{"compound": "4H-SiC", "space_group": "P63mc", "system": "Ru on C's site, 4H polytype, quasi-cubic (k) C site, neutral, averaged over directions", "method": "r2SCAN + T-matrix and Boltzmann transport", "remark": "this method missed its lab check; rough, as it's largely extrapolated to long waves", "κ_lat(300 K) at a defect concentration of 1×10²¹ cm⁻³ [W/m-K]": 47.9}